Calculated properties

We ran transition-state theory on r²SCAN+rVV10 on Ta adatom on bare WC(0001), W-terminated (remark: this method missed its lab check on barriers) and found that its single-path hopping rate in the most favourable direction at 25 °C is 160000 s⁻¹, its single-path hopping rate in the most favourable direction at 100 °C is 4.3e+06 s⁻¹, its single-path hopping rate in the most favourable direction at 250 °C is 1.9e+08 s⁻¹ and its single-path hopping rate in the most favourable direction at 400 °C is 1.5e+09 s⁻¹.

When *CH$_3$C(CH)OH → *CH$_3$C(CH)O + *H on the Co/Si-terminated CoSi$_2$(110) facet is calculated with harmonic transition-state theory on r²SCAN+rVV10//rev-vdW-DF2 (remark: the same calculation in rev-vdW-DF2 missed its lab check on barriers), the log10 k$_f$(200 °C) in s⁻¹ is 10.0, the log10 k$_f$(300 °C) in s⁻¹ is 10.6, the log10 k$_f$(400 °C) in s⁻¹ is 11.0 and the log10 k$_b$ (s⁻¹ per site, unit coverages) at 300 °C is 2.9.

We ran transition-state theory on ωB97M-V//r²SCAN+rVV10 with a CCSD(T) cluster correction on the reaction H(g) + H* → H2(g) (abstraction by a radical) at a surface C atom on diamond(110):H (1.07 nm² slab cell) (remark: r2SCAN+rVV10 missed its lab check on barriers) and found that its log10 r (r in s⁻¹ per free site), from the gas phase at 1 Torr and 700 °C is 4.3, its log10 r (r in s⁻¹ per free site), from the gas phase at 1 Torr and 900 °C is 4.5 and its log10 r (r in s⁻¹ per free site), from the gas phase at 1 Torr and 1100 °C is 4.7.

When Er on the Ge site in alpha-quartz GeO₂ is calculated with DD-RSH-CAM (remark: this charge state isn't settled), the Er–O nearest-neighbour bond length for charge -1 is 2.08 angstrom and the Δr(Er) from the lattice site, q = -1 is 0.22 angstrom.

When Ge on Y's site next to interstitial H in cubic Y2O3 in Ia-3 (charge -1, spin 1/2, on the Y site with 6 O at a mean 2.28 Å, about C1 symmetry, nucleus: O with 1 Ge at 1.93 Å and 3 Y at 2.24 to 2.41 Å, 1.93 Å from the atom with the most spin) is calculated with r²SCAN on HSE06 geometries (remark: this charge is never the stable one; in a test radical the isotropic part was over 25% off the all-electron value), the ¹⁷O A$_{iso}$ is -10.6 MHz and the ¹⁷O anisotropic hfi parameter (A∥ − a)/2 is -7.99 MHz.

We ran HSE06 ΔSCF on r²SCAN+rVV10 geometries on an F atom (bonded to Si of the surface) of reacted HF (split into F (on Si) and H (on Si)) on clean Si(111)-(2×2) adatom–rest-atom surface (surface coverage 0.65 nm⁻²) (remark: not checked against measurements; the real surface's full reconstruction is left out; other products may be lower) and found that its F 1s binding energy shift relative to F bonded to H in gas-phase HF is -3.82 eV.

When a $\mathrm{La_{Zr}}$-$\mathrm{V_{O}}$ pair in monoclinic zirconium dioxide in P2$_1$/c, #14 (charge -2, spin 1/2, on the O site with 3 Zr at a mean 2.09 Å, about C1 symmetry, nucleus: Zr with 6 O at 2.05 to 2.35 Å, 3.31 Å from the atom with the most spin) is calculated with DD-PBE0 on HSE06 geometries (remark: hardly checked against measurements for such a metal; much of the isotropic part may be the PAW potential's error; the isotropic part is numerically unsure by about 3 MHz; the orbital term is left out, and may be large; the isotropic part lacks core polarization), the isotropic ⁹¹Zr HFCC is 7.04 MHz.

We ran PBE0-D3(BJ)/SMD//B3LYP-D4 on the breaking of the Ta-O bond in a cluster model of Ta$_2$O$_5$, TaO(OH)$_2$-OTaO(OH)$_2$, on reaction with H$_2$PO$_4$⁻ in the aqueous phase (3 added explicit waters, c(etchant) = 1 mol/L, via initial addition of the new group to the metal) (remark: this method missed its lab check; includes the metal's uptake of water; the metal may hold too few waters; forms with a further bridge, which can be much lower, were left out) and found that its ΔG(separated reactants → product complex) at 25 °C is -65.2 kJ/mol.